At the transition-state theory on optB88-vdW//r2SCAN+rVV10 level, the reaction [C4H9S]* + Hf(NMe2)4 → NMe2* + [C4H9S]Hf(NMe2)3 (Hf(NMe2)4 = tetrakis(dimethylamido)hafnium) at a full inhibitor layer of butanethiol (bound by BuSH → C4H9S* + ½ H2; 5.3 per nm²) on W(110) + (2×1)-O(3-fold hollow) at θ = 1/2 (in-plane cell area 1.70 nm², pressure of the gas 10 Pa) (remark: not checked against measurements; an inhibitor lifts off the surface, over an unknown barrier; from a constrained structure, not a true saddle; with estimated vibrations) shows a log10 of the rate constant of the reaction from the adsorbed state in s⁻¹ (250 °C) of -48.8. At the HSE06-D3(BJ)//r2SCAN+rVV10 level, the reaction Ru(tmm)(CO)3 → C7H5O3Ru* + H* (by C-H scission, and then H2O leaves to the gas; Ru(tmm)(CO)3 = tricarbonyl(trimethylenemethane)ruthenium) at a full inhibitor layer of ethanol (bound by EtOH + OH* → C2H5O* + H2O; 5.7 per nm²), less one molecule per cell, on model of the native oxide film on cobalt, wurtzite CoO(0001) with bridging OH at a surface density of 5.7 nm⁻² (1.40 nm² periodic slab model) (remark: not checked against measurements; other bonds change too; the inhibitors move aside, over an unknown barrier) shows a reaction energy (from the separated reactants to the adsorbed products) of 0.76 eV and a reaction energy (from the separated reactants to the separated products) of 2.10 eV. According to rev-vdW-DF2//r2SCAN+rVV10, the reaction Mo(CO)6 → Mo(CO)5* + CO* at a full inhibitor layer of trimethoxy(phenyl)silane (bound by SiPh(OMe)3 → SiC8H11O2* + CH3O*; 1.1 per nm²) on clean (100)-oriented TiN surface (1.78 nm² periodic slab model) (remark: not checked against measurements; from a constrained structure, not a true saddle) has a transition-state energy (relative to the separated reactants) of -0.83 eV and a shift of the transition-state energy by the inhibitor (inhibited less uninhibited surface, each at its best site) of -0.26 eV. At the transition-state theory on HSE06-D3(BJ)//r2SCAN+rVV10 level, the reaction Ru(tmm)(CO)3 → Ru(tmm)(CO)2* + CO (Ru(tmm)(CO)3 = tricarbonyl(trimethylenemethane)ruthenium) at a full inhibitor layer of (dimethylamino)trimethylsilane (bound by SiMe3(NMe2) + H* → SiC3H9* + C2H7N; 2.3 per nm²), less one molecule per cell, on hydroxylated rutile SnO2(110), with 4.7 terminal OH and 4.7 bridging OH per nm² (1.29 nm² cell, gas at 10 Pa) (remark: not checked against measurements; an unconfirmed saddle; sensitive to the slab's thickness; with estimated vibrations) shows a Arrhenius activation energy of the reaction from the adsorbed state (250 °C) of 1.83 eV, a log10 of the rate constant of the reaction from the adsorbed state in s⁻¹ (250 °C) of -3.7, a log10 of the reverse rate constant in s⁻¹ (250 °C) of 8.7 and a log10 of the reaction probability per collision (250 °C) of -15.1. At the optB88-vdW//r2SCAN+rVV10 level, (cyclopentadienyl)tris(dimethylamido)hafnium adsorbed on a full inhibitor layer of octylphosphonic acid (bound by OctPO3H2 + OH* → PC8H18O3* + H2O; 4.1 per nm²) on amorphous SiO$_{2}$ film surface with an areal OH density of 4.1/nm² (1.45 nm² periodic slab model) (remark: not checked against measurements; one patch of a glass that a learned potential made; the slab has a lower form) shows a molecular adsorption energy (negative if bound) of -0.97 eV. According to HSE06-D3(BJ)//r2SCAN+rVV10, the reaction NH2* + HexSH → C6H13S* + NH3 (HexSH = hexanethiol) on amorphous Si3N4 with 4.3 NH2 and 4.3 NH per nm² (1.16 nm² cell) (remark: not checked against measurements; its edge-sharing tetrahedra may be unusually reactive; one patch of a glass that a learned potential made; the slab has a lower form) has a reaction energy (from the separated reactants to the adsorbed products) of -1.12 eV and a desorption energy of the gaseous product of 0.56 eV. At the optB88-vdW//r2SCAN+rVV10 level, the reaction HfCl4 → HfCl3* + Cl* on bare β-Mo2N(001) (1.44 nm² periodic slab model) (remark: not checked against measurements; its electronic state is in doubt; r2SCAN+rVV10's magnetism here may be an artefact; the product is barely a minimum; the slab has a lower form) shows a reaction energy (from the separated reactants to the adsorbed products) of -2.65 eV. At the r2SCAN+rVV10 level, tricarbonyl(trimethylenemethane)ruthenium adsorbed on a full inhibitor layer of ethanol (bound by EtOH + OH* → C2H5O* + H2O; 4.5 per nm²) on hydroxylated m-ZrO$_{2}$($\bar{1}$11) surface (4.5 bridging OH/nm²) (1.33 nm² periodic slab model) shows a shortest distance from the molecule's O to the surface's Zr of 2.60 Å and a height of the precursor's Ru above the undisturbed layer's top heavy atom of 1.4 Å. At the transition-state theory on optB88-vdW//r2SCAN+rVV10 level, the reaction Hf(NMe2)4 → C8H23HfN4* + H* (by C-H scission; Hf(NMe2)4 = tetrakis(dimethylamido)hafnium) at a full inhibitor layer of p-toluidine (bound by toluidine → C7H8N* + ½ H2; 1.9 per nm²), less one molecule per cell, on bare Ru(0001) (1.57 nm² cell, gas at 10 Pa) (remark: not checked against measurements; with estimated vibrations) shows a log10 of the net rate per site in s⁻¹, ignoring competing reactions (150 °C) of 4.1, a log10 of the net rate per site in s⁻¹, ignoring competing reactions (250 °C) of 4.1 and a log10 of the net rate per site in s⁻¹, ignoring competing reactions (350 °C) of 4.0. At the transition-state theory on r2SCAN+rVV10 level, the reaction Ru(acac)3 → Ru(acac)2* + acac* (Ru(acac)3 = tris(acetylacetonato)ruthenium) on bare Pt(111) (1.67 nm² cell, gas at 10 Pa) (remark: this method missed its lab check on sticking probabilities; a higher saddle may lie on the way; its electronic state is in doubt; the adsorbed molecule has a nearly broken bond; the saddle may be that of another motion) shows a Arrhenius activation energy of the reaction from the adsorbed state (250 °C) of 0.87 eV, a log10 of the prefactor of the reaction from the adsorbed state in s⁻¹ (250 °C) of 12.2, a log10 of the rate constant of the reaction from the adsorbed state in s⁻¹ (250 °C) of 3.8 and a log10 of the forward rate per site in s⁻¹, ignoring the reverse reaction (250 °C) of 3.6. According to transition-state theory on rev-vdW-DF2//r2SCAN+rVV10, the reaction O-H* + HfCp(NMe2)3 → O-Hf(C5H5)(NMe2)2* + HNMe2 (HfCp(NMe2)3 = (cyclopentadienyl)tris(dimethylamido)hafnium) at a full inhibitor layer of octylphosphonic acid (bound by OctPO3H2 + OH* → PC8H17O3* + H* + H2O; 5.0 per nm²) on amorphous HfO$_{2}$ film surface with an areal OH density of 6.7/nm² (in-plane cell area 1.19 nm², pressure of the gas 10 Pa) (remark: not checked against measurements; a structure isn't fully relaxed; from a constrained structure, not a true saddle; one patch of a glass that a learned potential made; the reference layer relaxed to a lower form; with estimated vibrations) has a log10 of the rate constant of the reaction from the adsorbed state in s⁻¹ (250 °C) of -169.5. According to transition-state theory on optB88-vdW//r2SCAN+rVV10, the reaction [C2H5O]* + HfCl4 → Cl* + [C2H5O]HfCl3 at a full inhibitor layer of ethanol (bound by EtOH → C2H5O* + ½ H2; 5.4 per nm²), less one molecule per cell, on clean Co(0001) surface (in-plane cell area 1.47 nm², pressure of the gas 10 Pa) (remark: not checked against measurements; other bonds change too; the reference layer relaxed to a lower form; with estimated vibrations) has a log10 of the rate constant of desorption of the gaseous product in s⁻¹ (250 °C) of 10.8. At the optB88-vdW//r2SCAN+rVV10 level, the reaction [C4H9S]* + Ru(EtCp)2 → EtCp* + [C4H9S]Ru(EtCp) (Ru(EtCp)2 = bis(ethylcyclopentadienyl)ruthenium) at a full inhibitor layer of butanethiol (bound by BuSH → C4H9S* + H*; 4.4 per nm²), less one molecule per cell, on bare NiSi(010) surface, indexed in Pnma with b as the shortest axis (1.13 nm² periodic slab model) (remark: not checked against measurements; from a constrained structure, not a true saddle; the reference layer relaxed to a lower form; the slab has a lower form) shows a transition-state energy (relative to the separated reactants) of 2.66 eV and an activation barrier (from the adsorbed state) of 3.51 eV. According to transition-state theory on optB88-vdW//r2SCAN+rVV10, the reaction [O]* + MoOF4 → F* + [O]MoOF3* at a full inhibitor layer of acetic acid (bound by AcOH → C2H3O* + O* + ½ H2; 3.9 per nm²) on clean Mo(110) surface (in-plane cell area 1.54 nm², pressure of the gas 10 Pa) (remark: not checked against measurements; with estimated vibrations) has a log10 of the forward rate per site in s⁻¹, ignoring the reverse reaction (400 °C) of 4.2. At the rev-vdW-DF2//r2SCAN+rVV10 level, the reaction CCTBA → Co2(CO)5(C6H10)* + CO* (CCTBA = dicobalt hexacarbonyl tert-butylacetylene) at a full inhibitor layer of aniline (bound by aniline → C6H6N* + ½ H2; 5.4 per nm²), less one molecule per cell, on clean Cu(111) surface (1.48 nm² periodic slab model) (remark: not checked against measurements; a product has no bond to the surface, and might desorb; a surface atom is drawn up, over an unknown barrier) shows a reaction energy (from the separated reactants to the adsorbed products) of 1.17 eV. At the transition-state theory on optB88-vdW//r2SCAN+rVV10 level, tricarbonyl(trimethylenemethane)ruthenium adsorbed on bare WC(0001), W-terminated (in-plane cell area 0.88 nm², pressure of the gas 10 Pa) (remark: not checked against measurements; the adsorbed molecule has a nearly broken bond) shows a log10 of the equilibrium fractional coverage by the intact molecule, ignoring reactions (250 °C) of 0.0. According to transition-state theory on ωB97M-V//r2SCAN+rVV10, the reaction O-[C3H9Si]* + TiCl4 → O-TiCl3* + [C3H9Si]Cl at a full inhibitor layer of (dimethylamino)trimethylsilane (bound by SiMe3(NMe2) + H* → SiC3H9* + C2H7N; 3.4 per nm²) on amorphous TiO$_{2}$ film surface with an areal OH density of 4.1/nm² (in-plane cell area 1.46 nm², pressure of the gas 10 Pa) (remark: not checked against measurements; one patch of a glass that a learned potential made; with estimated vibrations) has a Arrhenius activation energy of the reaction from the adsorbed state (250 °C) of 1.57 eV, a log10 of the rate constant of the reaction from the adsorbed state in s⁻¹ (250 °C) of -2.0, a log10 of the reverse rate constant in s⁻¹ (250 °C) of 1.0 and a log10 of the reaction probability per collision (250 °C) of -8.3. At the ωB97M-V//r2SCAN+rVV10 level, the reaction Ru(C5H5)* + H2 → RuH* + CpH on amorphous Al$_{2}$O$_{3}$ (7.2 OH nm⁻²) after the ligand exchange O-H* + RuCp2 → O-Ru(C$_{5}$H$_{5}$)* + CpH (1.11 nm² periodic slab model) (remark: not checked against measurements; one patch of a glass that a learned potential made; the slab has a lower form) shows a reaction energy (from the separated reactants to the adsorbed products) of 0.48 eV, a reaction energy (from the separated reactants to the separated products) of 3.70 eV, a reaction energy (from the separated reactants to the separated products, with the surface annealed) of 3.06 eV and a desorption energy of the gaseous product of 3.22 eV. At the r2SCAN+rVV10 level, the reaction Mo(PhEt)2 → C16H19Mo* + H* (by C-H scission, with the H going to the surface's N; Mo(PhEt)2 = bis(ethylbenzene)molybdenum) on bare c-TaN(100) (distorted) (1.54 nm² periodic slab model) (remark: not checked against measurements; a structure isn't fully relaxed; the ideal slab's distortion is peculiar to this cell) shows a reaction energy (from the separated reactants to the adsorbed products) of -1.62 eV. At the ωB97M-V//r2SCAN+rVV10 level, the reaction Ru(tmm)(CO)3 → RuC7H6O3* (in which the surface's O-H bond parts; Ru(tmm)(CO)3 = tricarbonyl(trimethylenemethane)ruthenium) on hydroxylated (0001) surface of hexagonal La$_{2}$O$_{3}$ with 10.0 OH groups per nm² (1.20 nm² periodic slab model) (remark: r2SCAN+rVV10 missed its lab check on barriers; the slab has a lower form; the surface has many forms, and lower ones may exist) shows a transition-state energy (relative to the separated reactants) of -0.01 eV. At the r2SCAN+rVV10 level, the reaction Si-H* + SiCl4 → Si-Cl* + SiHCl3 on Si$_{0.5}$Ge$_{0.5}$(100)-2×1 surface with one hydrogen atom bonded to each end of every dimer (1.22 nm² periodic slab model) (remark: this method missed its lab check on barriers; one random arrangement of the alloy) shows an activation barrier (from the adsorbed state) of 1.58 eV and a transition-state energy (relative to the separated reactants) of 1.26 eV. At the HSE06-D3(BJ)//r2SCAN+rVV10 level, H2 adsorbed on amorphous MoO3 with 4.1 OH per nm² (a model of molybdenum's native oxide), carrying the product of Ru(dmbd)(CO)3 → Ru(dmbd)(CO)2* + CO (1.46 nm² cell) (remark: not checked against measurements; one patch of a glass that a learned potential made; the precursor's own reaction is doubtful) shows a molecular adsorption energy (negative if bound) of -0.24 eV. According to transition-state theory on rev-vdW-DF2//r2SCAN+rVV10, the reaction [C6H6N]* + HfCl4 → Cl* + [C6H6N]HfCl3 at a full inhibitor layer of aniline (bound by aniline + OH* → C6H6N* + H2O; 4.9 per nm²), less one molecule per cell, on wurtzite-phase ZnO(0001) hydroxylated to a coverage of 5.6 bridge-bonded OH per nm² (in-plane cell area 1.44 nm², pressure of the gas 10 Pa) (remark: not checked against measurements; from a constrained structure, not a true saddle; the constraint may raise the top; the polar slab has an unscreened field; with estimated vibrations) has a log10 of the rate constant of the reaction from the adsorbed state in s⁻¹ (250 °C) of -1.0. According to r2SCAN+rVV10, the reaction O-H* + Ti(NMe2)4 → O-Ti(NMe2)3* + HNMe2 (Ti(NMe2)4 = tetrakis(dimethylamido)titanium) on disordered RuO2 layer on Ru(0001), with 3.8 OH per nm² (a model of ruthenium's native oxide) (1.57 nm² cell) (remark: a structure isn't fully relaxed; one patch of a glass that a learned potential made) has a H-N distance at the transition state (a bond that the reaction forms) of 1.52 Å, a Ti-O distance at the transition state (a bond that the reaction forms) of 1.96 Å, a O-H distance at the transition state (a bond that the reaction breaks) of 1.10 Å, a Ti-N distance at the transition state (a bond that the reaction breaks) of 2.07 Å, a lower bound on the transition state's imaginary frequency of 578 cm-1 and a zero-point correction to the transition-state energy (relative to the separated reactants) of 0.09 eV.